Simulation summary

| crystal | space group | functional | formation energy from the elements [eV per atom] |
|---|---|---|---|
| CoMnP | P-62m, #189 | DFT (PBEsol) | -0.7 |